First-principles data

YPt6Ga (P4/mmm) / r2SCAN / calculated E$_{gap}$ 0.00 eV
La6Bi3Te2Se (C2/m) / r2SCAN+rVV10 / calculated E$_{gap}$ 0.00 eV
K2LiScCl6 (P21/c) / HSE06 / calculated E$_{gap}$ 5.54 eV
LaTeCl (Pnma, orthorhombic) / HSE06 / calculated E$_{gap}$ 1.54 eV
MgIn$_{2}$Te$_{2}$Se$_{2}$ (C2, monoclinic) / HSE06 / calculated E$_{gap}$ 1.90 eV
Zn(IO3)(OH) (Cc) / HSE06 / calculated E$_{gap}$ 4.97 eV
NiPd3Au2 (Cmmm) / HSE06 / calculated E$_{gap}$ 0.00 eV
Ba$_{2}$FeN$_{2}$ (C2/m, monoclinic) / HSE06 / calculated E$_{gap}$ 0.89 eV
Ni5(Se2O5)2(HSeO3)2Cl4 (C2/c) / r2SCAN+U / calculated E$_{gap}$ 3.24 eV
LiAc2BiO6 (P21/c) / HSE06 / calculated E$_{gap}$ 3.63 eV
Sr$_{2}$GdUO$_{6}$ (Fm$\bar{3}$m, cubic) / HSE06 / calculated E$_{gap}$ 3.29 eV
CsTlZnF4 (P21/m) / HSE06 / calculated E$_{gap}$ 4.68 eV
AcIBr2 (Cmcm) / r2SCAN+rVV10 / calculated E$_{gap}$ 3.28 eV
ordered Bi$_{2}$Se$_{1.5}$S$_{1.5}$ (Pmc2$_{1}$, orthorhombic) / HSE06 / calculated E$_{gap}$ 1.68 eV
Ag$_{4}$TeCl$_{2}$ (Cc, monoclinic) / r2SCAN+rVV10 / calculated E$_{gap}$ 1.39 eV
FeIn$_{2}$Te$_{4}$ (I$\bar{4}$, tetragonal) / HSE06 / calculated E$_{gap}$ 1.61 eV